formula & case & theory & remark & C_Q (e²qQ/h) of ⁷¹Ga [MHz] \\
\hline
amorphous InGaZnO4 with a low mass density of 4.75 g cm⁻³ & Ga atom (bonded to 4 O at 1.81 to 1.90 Å) (the lower in coupling of 2 such), defect-free, melt-quenched sample 1 & LAK on r²SCAN geometries & such values missed their lab check; a learned potential made the glass & -18.5 \\